Simulation summary

Within PBEsol, RbGaH (R-3m) is found to have a volume of 23 Å³/atom.

HfV3P2 (No. 107) (ε_biax = -1.5% in the (110) plane) was studied in r²SCAN+SOC, where its volume equals 14 Å³/atom.

Ta2NbPt (Fm-3m) was studied in TPSS, where its density of states within about 0.2 eV of the Fermi level equals 0.998 states/eV per atom and its mean Fermi velocity equals 3.425 10⁵ m/s.

Within PBEsol, W2SiP (No. 99) is found to have an elastic constant C13 of 149.4 GPa, an elastic constant C33 of 469.4 GPa, an elastic constant C44 of 180.7 GPa, a Drude plasma energy (mean over directions) of 5.145 eV, a Drude plasma energy (in the basal plane) of 4.995 eV and a Drude plasma energy (along c) of 5.433 eV.